DFT results

Formula & Space group & System & Method & Remark & Result \\
\hline
AlTaMoC & P6₃mc & - & HISS+SOC & - & atomic volume 13.5 Å³ per atom \\
β-Ni₄Mo & - & - & DFT-HSE06 & without LO-TO splitting & highest-frequency Γ mode without LO–TO splitting 264 cm^-1 \\
Al₂B₃As₃Sb₂ & Imm2 & - & DFT-PBEsol & - & minimum optical phonon frequency ω_min at the Γ point (imaginary modes negative) 51.59 cm^-1 \\
PtScMg & Cmcm & (001) biaxial strain, ε_∥ = -4.5%, ε_⊥ = 0 & MN12-SX & - & calculated bandgap energy 0.00 eV \\
ordered Cs₀.₅K₀.₅LiO & Cm & - & MACE-MPA-0 (machine-learned potential) & without LO-TO splitting & highest-frequency Γ mode without LO–TO splitting 634 cm^-1 \\
In₂CoSc₃ & P4/mmm & (110) biaxial strain, ε_∥ = +2.4%, ε_⊥ = 0 & BEEF-vdW & - & N(E) within ~0.2 eV of E_F 0.538 states/eV per atom; spin polarization near E_F -7.21 %; highest spin magnetic moment among all atomic sites 1.133 μB; ⟨σ_∥⟩ (tension positive) 3.659 GPa \\
Sb₄AlNAs₄ & I4̄ & under uniaxial strain of +1% in the [110] direction & DFT-r2SCAN & - & minimum optical phonon frequency ω_min at the Γ point (imaginary modes negative) 57.88 cm^-1 \\
BaAg2Br8 & I422 & -1% uniaxial strain along [110] & DFT-r2SCAN & doubtful: it relaxed to a cell whose proportions differ from the given one's by over 8% & calculated bandgap energy 0.27 eV \\
TlRb₂NaF₆ & R3̄ & under biaxial strain of -2.25% in the (0001) plane & DFT-PBEsol & - & strain energy per atom 3.439 meV atom⁻¹; ⟨σ_∥⟩ (tension positive) -1.428 GPa \\
FeC₂ & Immm & - & DFT-r2SCAN & - & N(E) within ~0.4 eV of E_F 0.159 states/eV per atom; highest Gamma-point phonon wavenumber of the calculated cell 1434 cm^-1 \\
Al₆Mg₂CaC₆ & P3̄1m & - & DFT-PBEsol & - & polycrystalline longitudinal sound velocity 9.486 km/s; transverse acoustic velocity v_T in polycrystalline form 5.811 km/s; Θ_D (elastic) 835.4 K \\
Ru₂WV₃ & P4/mmm & - & DFT-r2SCAN & - & calculated bandgap energy 0.00 eV \\